| Crystal | Symmetry | Functional | Selenium 4p band centre (filled states only, Fermi level at zero) [eV] |
|---|---|---|---|
| Co2PdTa4Se12 | C2/m | r2SCAN+rVV10 | -3.42 |